Simulation summary

slab model of the orthorhombic Pca21 Hf₀.₅Zr₀.₅O₂ (001) surface (free-standing, 12 cation layers), polar along c, Hf and Zr ordered in alternate layers, positive face carrying 1 extra OH⁻ and negative face 1 extra H⁺ per 26 Å² by r2SCAN+rVV10 (remark: not checked against measurements) → change from the bulk in the spacing between cation layers 7 and 8 (counted from the polarization's positive face) -0.1 %, change from the bulk in the spacing between cation layers 8 and 9 (counted from the polarization's positive face) -0.1 %, change from the bulk in the spacing between cation layers 9 and 10 (counted from the polarization's positive face) -0.2 %, change from the bulk in the spacing between cation layers 10 and 11 (counted from the polarization's positive face) 0.4 %, change from the bulk in the spacing between cation layers 11 and 12 (counted from the polarization's positive face) -1.2 %